First-principles data

Within r2SCAN, V2Nb3Ta2C7 [R3m] (ε_[0001] = -1%, uniaxial) is found to have a mean transverse strain of 0.278 %.

Within r2SCAN, GaSe [I4/mcm] (+1.2% uniaxial strain along [110]) is found to have a mean transverse strain of -0.241 %.

Within PBEsol, MgCdSnGeO6 [R3] (ε_[1-100] = +1%, uniaxial) is found to have a mean transverse strain of -0.304 %.

Within r2SCAN, MoN [P63/mmc] (ε_[0001] = +2.4%, uniaxial) is found to have a mean transverse strain of -0.584 %.

Within r2SCAN, W7Mo [P-4m2] (+3% uniaxial strain along [110]) is found to have a mean transverse strain of -0.969 %.

MgHg3Zn2S6 [P3m1] (ε_[0001] = -0.75%, uniaxial) was studied in PBE, where its mean transverse strain equals 0.257 %.

CdCuO2 [P3m1] (ε_[0001] = +2.4%, uniaxial) was studied in PBEsol, where its mean transverse strain equals -1.065 %.

β-H2CdO2 (ε_[0001] = -1%, uniaxial) was studied in PBE+D3(BJ), where its mean transverse strain equals 0.150 %.

ScTaSbP [P-6m2] (ε_[1-100] = +1.2%, uniaxial) was studied in PBEsol, where its mean transverse strain equals -0.414 %.

matlockite PbFCl (ε_[001] = -1.5%, uniaxial) was studied in PBEsol, where its mean transverse strain equals 0.530 %.

Within PBEsol, Mn2Fe2PdNi3 [P4mm] (ε_[001] = +0.75%, uniaxial) is found to have a mean transverse strain of -0.345 %.

MnRh3B2C2 [P-6m2] (ε_[0001] = -1.2%, uniaxial) was studied in LDA, where its mean transverse strain equals 0.482 %.

Within PBEsol, hexagonal CdS (ε_[11-20] = -1%, uniaxial) is found to have a mean transverse strain of 0.361 %.

GeSi2N4 [R3m] (ε_[0001] = +3%, uniaxial) was studied in PBE, where its mean transverse strain equals -0.278 %.

Within PBE+D3(BJ), trigonal Te (ε_[11-20] = +0.8%, uniaxial) is found to have a mean transverse strain of -0.212 %.

Ni3PSn2Cl [R3m] (ε_[11-20] = +1%, uniaxial) was studied in PBE, where its mean transverse strain equals -0.281 %.

Within PBEsol, ScInN2 [R-3m] (-1.5% uniaxial strain along [0001]) is found to have a mean transverse strain of 0.321 %.

Within PBEsol, MnFe2Ni9 [P-3m1] (ε_[11-20] = +1.5%, uniaxial) is found to have a mean transverse strain of -0.422 %.

Ti7Nb2 [P-6m2] (ε_[0001] = -1.6%, uniaxial) was studied in PBE, where its mean transverse strain equals 0.386 %.

Within PBE, Fe2O3 [R-3c] (ε_[0001] = -3%, uniaxial) is found to have a mean transverse strain of 1.119 %.

YSc2N3 [P-3m1] (ε_[0001] = +2%, uniaxial) was studied in PBE, where its mean transverse strain equals -0.352 %.

Within PBEsol, alpha-LiAlO2 (ε_[0001] = +0.5%, uniaxial) is found to have a mean transverse strain of -0.030 %.

Within PBEsol, Mg2PdZn [P4/mmm] (ε_[110] = -2%, uniaxial) is found to have a mean transverse strain of 0.607 %.

Ba8As4OH2 [I4/mmm] (ε_[001] = +1%, uniaxial) was studied in PBEsol, where its mean transverse strain equals -0.192 %.